First-principles data

Q: What does MACE-MPA-0 (machine-learned potential) give for GaAg$_2$CaGe in I4mm, #107?
A: The volume is 21 Å³ per atom.